First-principles data

α-SnO (space group #129), neutral H interstitial, (001)-oriented, in-plane biaxial strain of -0.75%, supercell size 32 atoms by rVV10 -> DOS near EF (about ±0.4 eV) 0.075 states/eV per atom
α-Ti (space group P63/mmc), Hf substituting for Ti, 4.17% Hf by PBEsol -> DOS near EF (about ±0.4 eV) 1.186 states/eV per atom
AlGaAs2 (space group P4/mmm) by RPBE -> DOS near EF (about ±0.4 eV) 0.469 states/eV per atom
NbSi2 (space group #151), Mo atom occupying a Nb lattice site, 1 of 9 replaced by PBEsol -> DOS near EF (about ±0.4 eV) 0.327 states/eV per atom
ZrNbF6 (space group #225) by LDA (remark: doubtful) -> DOS near EF (about ±0.4 eV) 0.804 states/eV per atom
TaMoSe4 (space group #164) by LDA (remark: doubtful: the average over energy may be far from the value at the Fermi level itself, and can even change the other way) -> DOS near EF (about ±0.4 eV) 0.356 states/eV per atom
Ti2NbAl9 (space group #2) by revTPSS -> DOS near EF (about ±0.4 eV) 0.358 states/eV per atom
ZrMo2N3 (space group #36) by PBEsol -> DOS near EF (about ±0.4 eV) 0.303 states/eV per atom
Hf3Zr3CN5 (space group #10) by r2SCAN -> DOS near EF (about ±0.4 eV) 0.278 states/eV per atom
AuInO2 (space group #166) by LDA -> DOS near EF (about ±0.4 eV) 0.179 states/eV per atom
BaSrCaReS6 (space group #82) by revPBE (remark: doubtful: the average over energy may be far from the value at the Fermi level itself, and can even change the other way) -> DOS near EF (about ±0.4 eV) 0.460 states/eV per atom
W2Nb2AsP3 (space group Fmm2), neutral W-on-Nb antisite, 24-atom cell by PBE -> DOS near EF (about ±0.4 eV) 0.414 states/eV per atom
Zr3CN (space group R-3), neutral O interstitial, 30-atom cell by LDA -> DOS near EF (about ±0.4 eV) 0.488 states/eV per atom
TiTaAl6 (space group #65), neutral Ta vacancy, calculated in a cell of 32 atoms by r2SCAN -> DOS near EF (about ±0.4 eV) 0.307 states/eV per atom
TiHfCN (space group #166), B atom occupying a C lattice site, 25% B doping by PBEsol -> DOS near EF (about ±0.4 eV) 0.362 states/eV per atom
HfTaSe3Te (space group #6), neutral Hf vacancy (next to 3 Se and 3 Te), calculated in a cell of 24 atoms by PBE+D3(BJ) -> DOS near EF (about ±0.4 eV) 0.391 states/eV per atom